DFT results

Task: estimate the DFT-LDA result for Ir-site Pb in Ca5Ir3O12 [No. 189] (site fraction 1/6).
Answer: DOS within ~0.4 eV of EF 0.549 states/eV per atom

Task: estimate the DFT (r2SCAN) result for Ba3Rh2O7 [No. 139].
Answer: DOS within ~0.4 eV of EF 0.513 states/eV per atom, near-EF spin polarization -55.17 % and largest atomic spin magnetic moment 0.715 μ_B

Task: estimate the DFT (PBEsol) result for Pt-site Pd (next to 8 Al and 2 Cu) in RhPt2CuAl8 [No. 89] (site fraction 1/4).
Answer: DOS within ~0.4 eV of EF 0.412 states/eV per atom

Task: estimate the HSEsol result for Y8Ru [No. 189].
Answer: DOS within ~0.4 eV of EF 0.969 states/eV per atom

Q: What does DFT (r2SCAN) give for La5NS4 [No. 12]?
A: The DOS within ~0.4 eV of EF is 0.449 states/eV per atom.

Task: estimate the DFT (PBEsol) result for Mg-site Cr in Mg2VO4 [No. 227] (site fraction 1/16).
Answer: DOS within ~0.4 eV of EF 0.357 states/eV per atom, near-EF spin polarization 99.16 %, net spin magnetic moment per cell 12 μ_B and largest atomic spin magnetic moment 2.669 μ_B

Task: estimate the DFT (PBEsol) result for AgF3 [No. 204].
Answer: DOS within ~0.4 eV of EF 0.281 states/eV per atom

Task: estimate the DFT (PBEsol) result for Pt5Cu3 [No. 166].
Answer: DOS within ~0.4 eV of EF 0.765 states/eV per atom

Task: estimate the DFT (r2SCAN) result for Ta4V4Ga3Ge [P2/m].
Answer: DOS within ~0.4 eV of EF 0.662 states/eV per atom, GH 114.7 GPa, Hill-averaged Young's modulus 288.0 GPa, mixing enthalpy with respect to Imma TaVGa and Imma TaVGe -12.15 meV atom⁻¹, Poisson's ratio (Hill) 0.256 and polycrystalline P-wave velocity 5.609 km/s

Q: What does optB88-vdW give for PtZn7 [Fm-3m]?
A: The DOS within ~0.4 eV of EF is 0.300 states/eV per atom.

Task: estimate the DFT (r2SCAN) result for Ge substituting for Si in WRu3Si2 [P4/mmm] (5.56% Ge) (remark: doubtful).
Answer: DOS within ~0.4 eV of EF 0.395 states/eV per atom

Task: estimate the DFT (PBEsol) result for Pt-site Ga in Pt3Cu5 [No. 166] (site fraction 1/12).
Answer: DOS within ~0.4 eV of EF 0.467 states/eV per atom